r²SCAN+rVV10 gives Cd1 Cl6 Hf1 (#163) an energy of formation of -1.90 eV/atom. r²SCAN+rVV10 predicts that As1 Cd2 Ge2 P3 (#5) has an energy of formation of -0.15 eV/atom. r²SCAN+rVV10 predicts that Au1 Br4 Tl1 (#15) has an energy of formation of -0.48 eV/atom. r2SCAN meta-GGA predicts that Ag4 Eu1 Ga1 (#187) has an energy of formation of -0.21 eV/atom.